Computed values

Formula	Symmetry	System	Functional	Remark	Result
HfTa4Si3(101) surface	#140	11.3 Å thick film	optB88-vdW	-	mean density of states in a window of roughly ±0.2 eV centred on EF 0.666 states/eV per atom
Nb2MoGa2	#127	-	SevenNet-0 (machine-learned potential)	-	second-order elastic constant C44 66.72 GPa; Poisson's ratio from the Hill-averaged bulk and shear moduli 0.434
La3Bi2Te(001) surface	#71	13.8 Å thick film	DFT-HSE06	doubtful: it includes the strain energy of another functional's geometry	surface energy per unit area 1.02 J/m²
LuAl3C3	#194	neutral vacant Lu site, vs. pure elements, 56 atoms/cell	optB88-vdW	doubtful: it includes the strain energy of another functional's geometry	E_form 5.91 eV
Sc4In3N7	Immm	neutral Sc vacancy (site 2 of 2), 28-atom cell	DFT-HSE06	-	calculated widest band gap in the vicinity of the Fermi level 1.525 eV; calculated gap between the highest occupied and lowest unoccupied levels 0.000 eV; M_tot per cell 3 Bohr magnetons; largest local spin magnetic moment μ_spin 0.498 Bohr magnetons
HfSnS4	#11	-	HSE06+D3	-	lattice parameter a 8.728 angstrom; unit-cell parameter b 3.626 angstrom; c-axis lattice parameter 8.799 angstrom; calculated density 5.077 g/cm^3; average nearest-neighbor distance 2.526 angstrom; conventional-cell β 92.25 degrees
Sc3BiTe2(110) surface	#139	11.7 Å thick film	DFT (LDA)	-	mean density of states in a window of roughly ±0.2 eV centred on EF 0.710 states/eV per atom
MoGeSi(100) surface	#129	8.5 Å thick film	DFT-HSE06	doubtful: it includes the strain energy of another functional's geometry	surface energy per unit area 2.26 J/m²
PdBiS	#198	-	DFT-HSE06	-	mean density of states in a window of roughly ±0.4 eV centred on EF 0.320 states/eV per atom
Ag2ClI	#122	-	optPBE-vdW	-	V/N 32.0 Å³/atom
Sc2AlInSe6	#8	-	rev-vdW-DF2	-	V/N 24.6 Å³/atom
PtGeSe	#29	-	DFT-r2SCAN	-	ΔEf -0.62 eV/atom
CsHg2GaSe4(010) surface	#23	12.4 Å thick film	DFT-PBEsol	-	surface energy per unit area 0.12 J/m²
SrIn5(10-10) surface	#191	4.5 Å thick film	DFT-PBEsol	doubtful	mean density of states in a window of roughly ±0.2 eV centred on EF 0.524 states/eV per atom
HfPt2Au	P4/mmm	(110) surface, 12.2 Å film	DFT (LDA)	-	work function Φ 5.17 eV
CuMnZrS4	Imma	Te substituting for S (next to 1 Cu, 1 Mn and 2 Zr), 1 in 16	DFT-r2SCAN	-	lattice parameter a 7.335 angstrom; unit-cell parameter b 7.359 angstrom; c-axis lattice parameter 10.23 angstrom; doped-site bond distance d_avg, averaged over the 4 nearest neighbours 2.758 angstrom; relative change in mean atomic volume 2.667 %
Mg4Sc5Al(110) surface	#123	9.9 Å thick film	DFT-r2SCAN	-	surface energy per unit area 1.24 J/m²
Cd4Hg2Se3Te3	P3m1	-	DFT-r2SCAN	-	lattice parameter a 4.494 angstrom; c-axis lattice parameter 21.99 angstrom
plumboselite (Pb3SeO5)	-	-	DFT-r2SCAN	doubtful: it includes the strain energy of another functional's geometry	ΔEf -1.20 eV/atom
MgZn2S3	Cmc21	(100) surface, 5.8 Å film	DFT-r2SCAN	-	surface energy per unit area 0.52 J/m²
MnCo4Pd	#10	Au atom occupying a Pd lattice site, 1 out of 6	DFT-PBEsol	-	mean density of states in a window of roughly ±0.4 eV centred on EF 1.036 states/eV per atom; spin polarization near the Fermi level -37.15 %; M_tot per cell 60.56 Bohr magnetons; largest local spin magnetic moment μ_spin 3.022 Bohr magnetons
Ca3Pd8Au	#8	neutral vacant Pd site (site 1 of 4), cell size N_atoms = 36	DFT-HSE06	-	mean density of states in a window of roughly ±0.4 eV centred on EF 0.420 states/eV per atom
Cd2Si2PAs3	#5	-	DFT-HSE06	-	calculated widest band gap in the vicinity of the Fermi level 1.755 eV; calculated gap between the highest occupied and lowest unoccupied levels 1.755 eV
Cu3SbTe4	Fmm2	-	DFT-PBEsol	-	mean density of states in a window of roughly ±0.4 eV centred on EF 0.391 states/eV per atom
CaAg2Ga2	#129	-	DFT-r2SCAN	-	lattice parameter a 4.325 angstrom; c-axis lattice parameter 10.98 angstrom
CoRuNi2Si2	#31	-	DFT-r2SCAN	-	calculated E_gap 0.00 eV
TaWS3Se	#6	sheet, 3 ML	vdW-DF2	-	cleavage energy 0.32 J/m²
YbNiC2(010) surface	#38	4.5 Å thick film	MACE-MPA-0 (machine-learned potential)	-	surface energy per unit area 2.22 J/m²
Ti2AlC MAX phase	P63/mmc	Au substituting for Al, 1 in 8	mBEEF	-	mean density of states in a window of roughly ±0.4 eV centred on EF 0.445 states/eV per atom
BaZnIn3	#107	-	PBEsol+D3(BJ)	-	mean density of states in a window of roughly ±0.2 eV centred on EF 0.371 states/eV per atom
FeCu8(110) surface	#139	10.7 Å thick film	r2SCAN+rVV10	not the ground state	mean density of states in a window of roughly ±0.2 eV centred on EF 0.477 states/eV per atom; spin polarization near the Fermi level -42.55 %; largest local spin magnetic moment μ_spin 3.109 Bohr magnetons
SrZn3(100) surface	#59	8.6 Å thick film	DFT-PBEsol	-	mean density of states in a window of roughly ±0.2 eV centred on EF 0.563 states/eV per atom